First-principles data

compound  space group  method  bandwidth of hyperbolic dispersion [eV]  ⟨ε2^inter⟩ (800–2500 nm)
Y2In5Sn  Pbam  DFT-r2SCAN  0.00  41